First-principles data

Calculations on a Ga atom (bonded to 4 O; 3.74 Å from the defect) at interstitial H (charge -1; as a hydroxyl; nearest metals Ga at 2.6 Å, Ga at 2.6 Å, Zn at 3.1 Å, Zn at 3.1 Å and Zn at 3.2 Å) in amorphous InGaZnO4 quenched at 3 K/ps with r2SCAN (remark: such values missed their lab check; a learned potential made the glass; metals trap two of the electrons, and in HSE06 such forms are almost never as stable as charge +1; includes a lasting rearrangement of the glass) yield a ⁷¹Ga quadrupolar coupling constant C_Q of 12.0 MHz and an EFG asymmetry parameter η of 0.05.